First-principles data

[optB88-vdW] tetragonal intermetallic Hf3ZrTi2Ni2 (space group I4mm): N(E) within ~0.4 eV of EF = 1.071 states/eV per atom
[r2SCAN] rhombohedral intermetallic Sc2Co3Al (space group R-3m): N(E) within ~0.4 eV of EF = 1.165 states/eV per atom
[PBEsol] orthorhombic barium iridium germanide Ba3Ir4Ge16 (space group Fmmm), calcium at the barium position (18-fold site), 1/6 substitution: N(E) within ~0.4 eV of EF = 0.435 states/eV per atom
[r2SCAN] Sc10Ga3Sb3 (space group P-62m), neutral Sc-on-Ga antisite, 32-atom cell: N(E) within ~0.4 eV of EF = 0.809 states/eV per atom
[HSE06] hexagonal intermetallic TaNi6Ga (space group P-6m2), neutral vacancy on the nickel sublattice (site 1 of 2), supercell of 24 atoms: N(E) within ~0.4 eV of EF = 0.344 states/eV per atom
[HSE06] monoclinic radium arsenide RaAs3 (space group C2/m), lanthanum at the radium position, 1/8 substitution: N(E) within ~0.4 eV of EF = 0.163 states/eV per atom
[r2SCAN] Ti3AlC2 MAX phase, lithium at the aluminum position, 1/8 substitution: N(E) within ~0.4 eV of EF = 0.363 states/eV per atom
[HSE06+D3(BJ)] monoclinic Sn4S4Se3Te (space group Pm), neutral vacancy on the sulfur sublattice (site 4 of 4), supercell of 24 atoms: N(E) within ~0.4 eV of EF = 0.038 states/eV per atom